Simulation summary

[r²SCAN+rVV10//rev-vdW-DF2] CH2C(C)C(CHC)CHCHCC* on Ru(10-11) (remark: the same calculation in rev-vdW-DF2 missed its lab check): formation energy (reference species: CH4(g), H2(g)) = 10.13 eV
[RPBE//rev-vdW-DF2] CC(O)CCO adsorbed on Mo(321) (remark: the same calculation in rev-vdW-DF2 missed its lab check): formation energy referenced to gas-phase CH4, H2O and H2 = 5.42 eV
[hybrid DFT (HSE06)] interstitial O in a-InGaZnO4 at a reduced density of 5.24 g/cm³, at a site where it rests at charge 0 as a peroxide ion, with O bonded to Ga at 1.94 Å, Ga at 1.97 Å, and O bonded to Zn at 1.97 Å, In at 2.34 Å, Fermi level at the conduction band minimum, against ½O2 (remark: a learned potential made the glass; not checked against measurements, and a related check on crystals missed; a single hole may be bound too weakly; one site in one model; includes a lasting rearrangement of the glass): energy required to form the defect in charge state -1 = 0.19 eV